Simulation summary

formula; space group; theory; volume [Å³ per atom]
AuNi₂La₂; Cmmm; r2SCAN+rVV10; 21.1